a self-supporting (101)-cut sheet of tetragonal anatase (I41/amd) TiO2 made up of 4 layers of cations (double-sided adsorption, 2 H2O per side per (2×1) cell of 39 Å²) was studied in PBEsol on r2SCAN+rVV10 geometries (remark: not checked against measurements; these methods wrongly put other TiO2 phases below rutile), where its E − E(bulk P42/mnm rutile + free H2O) at 0 K equals -86.7 meV per cation and its energy of the parent bulk crystal relative to bulk rutile (P42/mnm) equals -63.4 meV per cation.

Within LDA on r2SCAN+rVV10 geometries, a free-standing rutile (P42/mnm) GeO2(101) slab with 6 cation layers (double-sided adsorption, 2 H2O per side per (2×1) cell of 46 Å²) (remark: not checked against measurements) is found to have an E − E(bulk P42/mnm rutile + free H2O) at 0 K of 88.9 meV per cation.